{"compound": "gas-phase negative-ion formation process HBr + e⁻ → H⁻ + Br", "method": "CCSD(T)//ωB97X-D3(BJ)", "remark": "not checked against measurements", "reaction threshold energy from thermochemistry at 0 K [eV]": 2.94}
{"compound": "the gas-phase dissociative electron attachment e⁻ + n-C3F7OCF=CF2 → CF2CFOCF2CF2⁻ + CF3", "system": "parent molecule: perfluoro(propyl vinyl ether)", "method": "B2GP-PLYP-D3(BJ)//ωB97X-D3(BJ)", "remark": "not checked against measurements", "reaction threshold energy from thermochemistry at 0 K [eV]": 1.84}
{"compound": "appearance of I⁺ from gaseous ZrCl2I under electron impact (co-products: ZrCl2 + 2 e⁻)", "method": "PBE0-D3(BJ)//ωB97X-D3(BJ)", "remark": "not checked against measurements; includes a large, rough spin-orbit shift", "reaction threshold energy from thermochemistry at 0 K [eV]": 14.13}
{"compound": "dissociative electron capture by gaseous GeF(OH) to give Ge(OH)⁻ and atomic fluorine", "method": "r2SCAN-D4//ωB97X-D3(BJ)", "remark": "not checked against measurements", "reaction threshold energy from thermochemistry at 0 K [eV]": 4.92}
{"compound": "the gas-phase dissociative ionization e⁻ + PH2Ph → PH2 + Ph⁺ + 2 e⁻", "method": "B2GP-PLYP-D3(BJ)//ωB97X-D3(BJ)", "remark": "not checked against measurements", "reaction threshold energy from thermochemistry at 0 K [eV]": 11.66}
{"compound": "ion-pair production in the gas phase (e + CoF2(OH) → CoF2⁺ + OH⁻ + e)", "method": "ωB97M-V//ωB97X-D3(BJ)", "remark": "not checked against measurements", "reaction threshold energy from thermochemistry at 0 K [eV]": 11.55}
{"compound": "gas-phase dissociative electron attachment e⁻ + SbH2Ph → SbH2⁻ + Ph", "method": "B2GP-PLYP-D3(BJ)//ωB97X-D3(BJ)", "remark": "not checked against measurements", "reaction threshold energy from thermochemistry at 0 K [eV]": 1.62}
{"compound": "dissociative electron capture by gaseous AlBr2I to give AlBr2⁻ and atomic iodine", "method": "B2GP-PLYP-D3(BJ)//ωB97X-D3(BJ)", "remark": "not checked against measurements", "reaction threshold energy from thermochemistry at 0 K [eV]": 0.98}
{"compound": "the gas-phase ion-pair formation e⁻ + Nb(NtBu)Br → Nb(NtBu)⁺ + Br⁻ + e⁻", "method": "ωB97M-V//ωB97X-D3(BJ)", "remark": "not checked against measurements", "reaction threshold energy from thermochemistry at 0 K [eV]": 7.12}
{"compound": "dissociative electron capture by gaseous WF3Cl2 to give WF3Cl⁻ and atomic chlorine", "method": "B2GP-PLYP-D3(BJ)//ωB97X-D3(BJ)", "remark": "not checked against measurements", "reaction threshold energy from thermochemistry at 0 K [eV]": 1.10}
{"compound": "dissociative electron capture by gaseous HfCl3(NC4H8) to give HfCl2(NC4H8)⁻ and atomic chlorine", "system": "ligand: pyrrolidino", "method": "B2GP-PLYP-D3(BJ)//ωB97X-D3(BJ)", "remark": "not checked against measurements", "reaction threshold energy from thermochemistry at 0 K [eV]": 4.51}
{"compound": "dissociative electron capture by gaseous FeF3 to give FeF2⁻ and atomic fluorine", "method": "r2SCAN-D4//ωB97X-D3(BJ)", "remark": "not checked against measurements", "reaction threshold energy from thermochemistry at 0 K [eV]": 2.41}
{"compound": "gas-phase ion-pair formation e⁻ + HNMe2 → NHMe⁺ (rearranged) + CH3⁻ + e⁻", "system": "parent molecule: dimethylamine", "method": "ωB97M-V//ωB97X-D3(BJ)", "remark": "not checked against measurements", "reaction threshold energy from thermochemistry at 0 K [eV]": 9.32}
{"compound": "the gas-phase dissociative ionization e⁻ + SiBr(NMe2)2 → Si(NMe2)2 + Br⁺ + 2 e⁻", "method": "B2GP-PLYP-D3(BJ)//ωB97X-D3(BJ)", "remark": "not checked against measurements", "reaction threshold energy from thermochemistry at 0 K [eV]": 13.91}
{"compound": "dissociative electron capture by gaseous ScH3 to give ScH2⁻ and atomic hydrogen", "method": "r2SCAN-D4//ωB97X-D3(BJ)", "remark": "not checked against measurements", "reaction threshold energy from thermochemistry at 0 K [eV]": 2.08}
{"compound": "the gas-phase ion-pair formation e⁻ + TiClBr3 → TiClBr2⁺ + Br⁻ + e⁻", "method": "CCSD(T)//ωB97X-D3(BJ)", "remark": "not checked against measurements; some of this molecule's thresholds have a large triples correction", "reaction threshold energy from thermochemistry at 0 K [eV]": 8.68}
{"compound": "appearance of Ga⁺ from gas-phase GaO under electron impact (co-products: O + 2 e⁻)", "method": "ωB97M-V//ωB97X-D3(BJ)", "remark": "not checked against measurements", "reaction threshold energy from thermochemistry at 0 K [eV]": 9.94}
{"compound": "dissociative electron capture by gaseous SnH(NH2) to give Sn(NH2)⁻ and atomic hydrogen", "method": "B2GP-PLYP-D3(BJ)//ωB97X-D3(BJ)", "remark": "not checked against measurements", "reaction threshold energy from thermochemistry at 0 K [eV]": 2.10}
{"compound": "the gas-phase dissociative electron attachment e⁻ + C5Me5H → C10H15 (SMILES [CH2]C1=C(C)C(C)C(C)=C1C) + H⁻", "system": "parent molecule: pentamethylcyclopentadiene", "method": "PBE0-D3(BJ)//ωB97X-D3(BJ)", "remark": "not checked against measurements", "reaction threshold energy from thermochemistry at 0 K [eV]": 2.86}
{"compound": "gas-phase dissociative ionization e⁻ + MeCpH → C6H7⁺ (SMILES [CH2]C1=CC=CC1) + H + 2 e⁻", "system": "parent molecule: 1-methylcyclopentadiene", "method": "CCSD(T)//ωB97X-D3(BJ)", "reaction threshold energy from thermochemistry at 0 K [eV]": 10.48}
{"compound": "appearance of F⁺ from gaseous SnFCl2 under electron impact (co-products: SnCl2 + 2 e⁻)", "method": "r2SCAN-D4//ωB97X-D3(BJ)", "remark": "not checked against measurements", "reaction threshold energy from thermochemistry at 0 K [eV]": 20.58}
{"compound": "RuCl2(CO)3⁻ formation from gaseous RuCl2(CO)4 by electron-induced dipolar dissociation with loss of CO⁺", "method": "r2SCAN-D4//ωB97X-D3(BJ)", "remark": "not checked against measurements", "reaction threshold energy from thermochemistry at 0 K [eV]": 12.13}
{"compound": "gas-phase EI fragmentation FeI2(CO)3 + e⁻ → [FeI(CO)3]⁺ + I + 2e⁻", "method": "ωB97M-V//ωB97X-D3(BJ)", "remark": "not checked against measurements; a ground state's spin is unsure", "reaction threshold energy from thermochemistry at 0 K [eV]": 9.15}
{"compound": "SH⁺ + SeH + 2e⁻ fragmentation channel of gas-phase SeH(SH) under electron impact", "method": "ωB97M-V//ωB97X-D3(BJ)", "remark": "not checked against measurements", "reaction threshold energy from thermochemistry at 0 K [eV]": 12.71}
{"compound": "the gas-phase dissociative ionization e⁻ + Ru(cod)(CO)2 → Ru(cod)(CO) + CO⁺ + 2 e⁻", "system": "cod: 1,5-cyclooctadiene", "method": "B2GP-PLYP-D3(BJ)//ωB97X-D3(BJ)", "remark": "not checked against measurements", "reaction threshold energy from thermochemistry at 0 K [eV]": 15.92}
{"compound": "gas-phase dissociative electron attachment e⁻ + nBuOH → nPr + CH2OH⁻", "system": "parent molecule: 1-butanol", "method": "r2SCAN-D4//ωB97X-D3(BJ)", "remark": "not checked against measurements", "reaction threshold energy from thermochemistry at 0 K [eV]": 3.67}
{"compound": "gas-phase dissociative electron attachment e⁻ + Rh(MeCp)(CO)2 → Rh(CO)2 + MeCp⁻", "method": "PBE0-D3(BJ)//ωB97X-D3(BJ)", "remark": "not checked against measurements", "reaction threshold energy from thermochemistry at 0 K [eV]": 2.10}
{"compound": "gas-phase ion-pair formation e⁻ + AsH2(NHtBu) → AsH(NHtBu)⁺ + H⁻ + e⁻", "method": "PBE0-D3(BJ)//ωB97X-D3(BJ)", "remark": "not checked against measurements", "reaction threshold energy from thermochemistry at 0 K [eV]": 8.91}
{"compound": "the gas-phase dissociative ionization e⁻ + SnF3Cl → SnF3 + Cl⁺ + 2 e⁻", "method": "CCSD(T)//ωB97X-D3(BJ)", "remark": "not checked against measurements", "reaction threshold energy from thermochemistry at 0 K [eV]": 16.53}
{"compound": "electron-impact ion-pair formation from gas-phase CrOCl2 giving CrOCl⁺ and Cl⁻", "method": "ωB97M-V//ωB97X-D3(BJ)", "remark": "not checked against measurements; a ground state's spin is unsure", "reaction threshold energy from thermochemistry at 0 K [eV]": 9.25}
{"compound": "the gas-phase ion-pair formation e⁻ + Mo(EtCp)2H2 → Mo(EtCp)2H⁺ + H⁻ + e⁻", "method": "B2GP-PLYP-D3(BJ)//ωB97X-D3(BJ)", "remark": "not checked against measurements; a ground state's spin is unsure", "reaction threshold energy from thermochemistry at 0 K [eV]": 8.24}
{"compound": "gas-phase dissociative ionization e⁻ + AlMe(SMe) → AlMe + SMe⁺ + 2 e⁻", "method": "B2GP-PLYP-D3(BJ)//ωB97X-D3(BJ)", "remark": "not checked against measurements", "reaction threshold energy from thermochemistry at 0 K [eV]": 11.48}